Calculations on the conversion of surface-bound Al(CH₃)₂ and MoCl₅ into surface-bound Al(CH₃)₂Cl and MoCl₄ on Mo(110) with r²SCAN+rVV10//rev-vdW-DF2 (remark: this method puts whole depositions too far uphill) yield a reaction energy relative to isolated adsorbed species, without coadsorbate interactions of -0.91 eV. With r²SCAN+rVV10//rev-vdW-DF2, we obtain for the reaction Zn(C2H5)(acac)* → Zn(acac)* + C2H5* on Ru(0001) (acac: acetylacetonate) (remark: this method puts whole depositions too far uphill) a reaction energy relative to isolated adsorbed species, without coadsorbate interactions of -0.36 eV. Calculations on the reaction WO2Cl2* → WOCl2* + O* on Si-terminated tetragonal WSi2(112) with RPBE//rev-vdW-DF2 (remark: this method puts whole depositions too far uphill; the surface itself rearranges) yield a reaction energy relative to isolated adsorbed species, without coadsorbate interactions of 0.36 eV. With rev-vdW-DF2, we obtain for the reaction MoO2Br2* + SiCl3* → MoO2Br* + SiBrCl3* on Si-terminated hexagonal MoSi2(10-11) (remark: this method puts whole depositions too far uphill) a reaction energy relative to isolated adsorbed species, without coadsorbate interactions of 0.42 eV.